{"formula": "rhombohedral barium titanate", "case": "Li substitutional on Ti, each chemical potential set to the energy per atom of the pure element", "xc": "r²SCAN with HSE06 band edges", "remark": "not checked against measurements", "formation energy with the Fermi level at midgap [eV]": 6.35, "favoured charge state with the Fermi energy at the middle of the band gap [e]": -3}
{"formula": "cubic ordered In0.25Al0.75P", "sg": "P-43m", "case": "K substitutional on In, ordered alloy, chemical potentials referenced to the elemental phases", "xc": "HSE06", "remark": "not checked against measurements", "formation energy with the Fermi level at midgap [eV]": 3.86, "favoured charge state with the Fermi energy at the middle of the band gap [e]": -1, "ΔE_f(q = +3) with the Fermi energy at the VBM [eV]": 3.07, "ΔE_f(q = +1) with the Fermi energy at the VBM [eV]": 3.50, "ΔE_f(q = 0) with the Fermi energy at the VBM [eV]": 4.07, "ΔE_f(q = -1) with the Fermi energy at the VBM [eV]": 5.06}
{"formula": "monoclinic Al7BN8", "sg": "Cm", "case": "Pd substitutional on B, ordered alloy, chemical potentials referenced to the elemental phases", "xc": "r²SCAN with HSE06 band edges", "remark": "not converged with the cell's size; not checked against measurements", "formation energy with the Fermi level at midgap [eV]": 3.78, "favoured charge state with the Fermi energy at the middle of the band gap [e]": -1}
{"formula": "rutile magnesium fluoride", "case": "Pt in an interstitial position, each chemical potential set to the energy per atom of the pure element", "xc": "r²SCAN with HSE06 band edges", "remark": "a lower state may be missing; not checked against measurements", "formation energy with the Fermi level at midgap [eV]": 6.86, "favoured charge state with the Fermi energy at the middle of the band gap [e]": 1}